crystal  space group  system  functional  remark  result
LiGaW2O8  P2/c  N on O's site, site 4g at 0.39 0.12 0.91  DD-RSH-CAM  -  transition level above valence band (+3/+2) 2.05 eV; transition level below conduction band (+3/+2) 3.85 eV; transition level above valence band (0/-1) 2.86 eV; transition level below conduction band (0/-1) 3.04 eV
hafnium zirconate (HfZrO4)  Pc, #7  (Y_Hf–Ga_Hf) defect complex, ordered alloy structure  PBE0  the host may rearrange around Ga_Hf–Y_Hf(0)  transition level above valence band (0/-1) 1.40 eV
Cd4TeSeS2  I-42m, #121  V_Se  HSE06  further charges may be stable  transition level above valence band (+2/0) 1.03 eV; transition level below conduction band (+2/0) 0.57 eV
Mg2P2Se6  R-3  Br on Se's site  r2SCAN+rVV10 with HSE06 band edges  -  transition level above valence band (+1/0) 1.25 eV; transition level below conduction band (+1/0) 1.75 eV; transition level above valence band (0/-1) 1.58 eV; transition level below conduction band (0/-1) 1.42 eV
ZrCu2Na2S4  C2/m, #12  Al_Zr  r2SCAN with HSE06 band edges  -  transition level above valence band (0/-1) 0.07 eV; transition level below conduction band (0/-1) 0.67 eV
KSi2P3  C2/c, #15  K_i  HSE06  -  transition level above valence band (+1/0) 1.64 eV; transition level below conduction band (+1/0) 0.04 eV
hafnium(IV) oxide (HfO2)  Pca21, #29  Y_Hf  r²SCAN  the host may rearrange around Y_Hf(+1)  transition level above valence band (+1/0) -0.12 eV
BeAg2GeS4  I-4, #82  S_Ge  HSE06  -  transition level above valence band (+2/+1) 0.09 eV; transition level below conduction band (+2/+1) 2.57 eV; transition level above valence band (+1/0) 1.18 eV; transition level below conduction band (+1/0) 1.48 eV; transition level above valence band (0/-1) 1.20 eV; transition level below conduction band (0/-1) 1.45 eV
cubic cadmium(II) selenide  F-43m, #216  Y_Cd  r2SCAN+rVV10 with HSE06 band edges  -  transition level above valence band (+1/0) 1.51 eV; transition level below conduction band (+1/0) 0.01 eV
4H-AlN  P63mc  Co on Al's site, site 2b at 1/3 2/3 0.25  r2SCAN with HSE06 band edges  -  transition level above valence band (+2/+1) 0.60 eV; transition level below conduction band (+2/+1) 4.70 eV; transition level above valence band (+1/0) 1.30 eV; transition level below conduction band (+1/0) 4.01 eV; transition level above valence band (0/-1) 2.62 eV; transition level below conduction band (0/-1) 2.68 eV
rhombohedral β-cuprous thiocyanate  -  Mg_Cu  HSE06  -  transition level above valence band (+1/-1) 1.47 eV; transition level below conduction band (+1/-1) 1.95 eV
MoMgBa2O6  Fm-3m, #225  V_O  DD-RSH-CAM  further charges may be stable  transition level above valence band (+2/+1) 3.41 eV; transition level below conduction band (+2/+1) 1.08 eV
corundum (aluminum(III) oxide)  -  (F_O–F_O) defect complex  r²SCAN  -  transition level above valence band (+2/0) 5.88 eV; transition level above valence band (0/-2) 6.96 eV
AlInAg2O4  P-3m1, #164  Si_Al  HSE06  -  transition level above valence band (+1/0) 1.99 eV; transition level below conduction band (+1/0) 0.06 eV
rhombohedral BiBa2SbO6  -  V_Bi  r2SCAN with HSE06 band edges  further charges may be stable  transition level above valence band (-1/-3) 0.57 eV; transition level below conduction band (-1/-3) 2.29 eV
Cu2CdSiTeSe3  Cm  F on Se's site, site 4b at 0.36 0.28 0.22  DD-RSH-CAM  -  transition level above valence band (+1/0) 1.77 eV; transition level below conduction band (+1/0) 0.01 eV